TASK on r2SCAN geometries predicts that β-Ga2O3:Ti (C2/m, [Ti] = 6.3×10²⁰ cm⁻³, on 1.67% of Ga sites) (periodic array of neutral dopants, site beside 6 O, at the undoped r2SCAN lattice, no spin-orbit coupling) (remark: not checked against measurements) has a magnetic moment per dopant atom of 0.98 Bohr magnetons, a magnetic moment of the titanium atom of 0.92 Bohr magnetons and a magnetic moment on the neighbours of Ti of -0.10 Bohr magnetons.
r2SCAN ΔSCF on r2SCAN+rVV10 geometries predicts that a surface O atom (bonded to H and Si, and to Y of the adsorbate; donating an H bond to O; 0.1 Å below the adsorbate-free surface's top heavy atom) beside the adsorbed product of the step O-Y(C5H5)2* + O3 → O-Y(C5H5)(C5H5O3)* (earlier: YCp3 binds at O-H and loses Cp as CpH) on α-cristobalite SiO2(101) slab with single (Q3) silanols at a coverage of 4.9 nm⁻² (coverage 0.61 per nm²) (remark: its lab check passed, but had no case like this; the product may have lower forms) has an O 1s core-level binding energy (CLBE, from the surface's pre-adsorption vacuum level, aligned to one measured peak) of 539.18 eV, an oxygen 1s core-electron binding energy shift (ΔCEBE) from the same level in the substrate of 1.21 eV, an initial-state contribution to the O 1s core-level shift relative to the substrate peak of 1.11 eV and a relaxation contribution to the O 1s chemical shift with respect to the substrate peak of 0.10 eV.
r²SCAN gives Bi at a Σ17(530)[001] STGB of bcc Mo (substituting for Mo 2.6 Å from the boundary plane, one solute atom per 0.87 nm²) (remark: this method missed its lab check) a solute binding energy relative to a substitutional site in bulk Mo, negative if bound of -0.22 eV.
r²SCAN predicts that the Si–vacancy complex (Si_B–Vac_B) in BN in No. 216 (charge -2, Cs symmetry, atom: the defect's Si, with 4 N as neighbours) has a maximum eigenvalue of the atom's 3×3 on-site Hessian block (all other atoms frozen) of 63.8 eV/Å², an on-site force constant along the intermediate principal axis (all other atoms fixed) of 47.5 eV/Å² and a self-force constant along the softest principal axis with the rest of the lattice frozen of 34.7 eV/Å².
r2SCAN+rVV10 predicts that the Pd(100) surface carrying 13.2 adsorbed chlorine atoms per nm², with no termination before adsorption (1.21 nm² cell) (remark: a rebuilt layer, which a real surface needn't reach; its electronic state is in doubt; r2SCAN+rVV10's magnetism here may be an artefact) has a back bonds broken per computational cell of 28.
r²SCAN predicts that S_i migration in Ti in No. 194 (at the highest saddle for diffusion in three dimensions, S next to 6 Ti, host Ti displaced off the lattice sites) (remark: rough, from a coarse k-mesh) has a relaxation volume of 18.9 Å^3.
r²SCAN predicts that an O atom (bonded to 2 In and 1 Zn; 1.56 Å from the defect) at interstitial H (charge -1; as a hydroxyl; nearest metals Zn at 2.3 Å, Zn at 2.6 Å, In at 2.7 Å, In at 2.7 Å and In at 3.0 Å) in indium zinc oxide (amorphous, 5 In per 1 Zn) (remark: not checked against measurements; a learned potential made the glass; it may ionize in a larger cell; metals trap two of the electrons, and in HSE06 such forms are almost never as stable as charge +1; includes a lasting rearrangement of the glass; without the cell's charged background, about 0.2 eV higher per unit of positive charge; with the core hole its sign may differ) has an initial-state O 1s core-level shift (CLS) from the mean O binding energy in the defect-free film of -0.20 eV and an initial-state oxygen 1s core-electron binding energy minus that of the same atom without the defect of 0.22 eV.
r2SCAN with semicore states gives an O atom (bonded to 2 Ga and 1 Zn at 1.81 to 1.95 Å) in gallium zinc oxide (amorphous, 2 Ga per 1 Zn) (defect-free, quenched sample 4) (remark: such values missed their lab check; a learned potential made the glass) a ¹⁷O quadrupolar coupling constant C_Q of 6.36 MHz.
r2SCAN with HSE06 band edges gives a Ca substitutional on Zr (Ca_Zr) in ordered Hf0.5Zr0.5O2 in No. 2 (an ordered alloy, with the pure elements as reservoirs) (remark: not checked against measurements) a defect formation energy E^f for a mid-gap Fermi level of 3.61 eV and a most stable charge state with the Fermi level at midgap of -2 e.
LAK on r2SCAN geometries gives an O atom (bonded to 2 In and 2 Zn at 1.99 to 2.28 Å) in amorphous In-Ga-Zn oxide (In:Ga:Zn = 2:1:3) (defect-free, quenched sample 4) (remark: such values missed their lab check; a learned potential made the glass) a ¹⁷O quadrupolar coupling constant C_Q of 2.79 MHz.
GGA-PBEsol gives Ge randomly substituted for Al in CuAl2 in No. 140 (11.9 per 100 lattice sites, or 18% of the Al sites) a typical nearest-neighbour Ge–Ge separation of 3.13 Å, a typical distance d(Ge–Cu) to the closest Cu atom of 2.55 Å, a typical distance d(Ge–Al) to the closest Al atom of 2.63 Å, a typical nearest-neighbour Cu–Cu separation of 2.44 Å, a typical distance d(Cu–Al) to the closest Al atom of 2.54 Å and a typical nearest-neighbour Al–Al separation of 2.72 Å.
HSE06-D3(BJ)//r2SCAN+rVV10 gives the reaction Zn(PMe3)* + PMe3(g) → Zn(PMe3)2* at a top Zn atom (originally bonded to 5 F) on (110) ZnF2 surface (1.65 nm² cell) (remark: not checked against measurements; a state may be metastable) a ΔE_rxn for the ligand-uptake step of -0.03 eV.
rev-vdW-DF2 on r2SCAN+rVV10 geometries predicts that one He atom in a-La2Si2O7 (at one cell's bottleneck, in a ring of 3 La, 1 Si and 4 O atoms, centred 1.87 Å from the nearest atom of the undisturbed glass, closest contact He to O 2.09 Å) (remark: not checked against measurements; a learned potential made the glass) has an overall permeation barrier along the optimal minimum-energy path (MEP) through the glass, referenced to the isolated gas species of 1.20 eV and an ETS − E_min for diffusion (TS: highest point of the easiest path through the glass, min: lowest-energy site) of 1.19 eV.
GGA-PBEsol gives wurtzite-type GaN with strontium substituted on 8.33% and silicon on 8.33% of the cation sites (stress-free, one quasi-random Ga40Sr4Si4N48 cell, uniform polarization reversal through the layered hexagonal structure) (remark: the same calculation in r2SCAN+rVV10 missed its lab check; real films switch at far lower fields) an ideal coercive field from the steepest point of the switching energy profile, forward of 43.4 MV/cm and a backward intrinsic coercive field (maximum-slope estimate from the switching path) of 45.8 MV/cm.
PBEsol on r2SCAN geometries gives an added Rh atom in a-Al2SiO5 (mean over cells' lowest sites) (remark: not checked against measurements; a learned potential made the glass; this method may prefer other sites) a (2+/+) double donor level above the valence band of 1.13 eV and a (+/0) donor level above the valence band of 2.07 eV.
optB88-vdW//rev-vdW-DF2 predicts that the reaction AlHCl2* → AlHCl* + Cl* on Co(0001) (remark: the same calculation in rev-vdW-DF2 missed its lab check; a bond is so stretched that an adsorbate may be little more than its pieces; the saddle has no imaginary mode on a rigid slab) has an ETS − EIS, with the adsorbed reactant as initial state of 0.02 eV.